Tl3Mn2NpSe6 in C2/m was studied in r2SCAN+rVV10, where its net magnetic moment μ equals 1.00 μB per atom.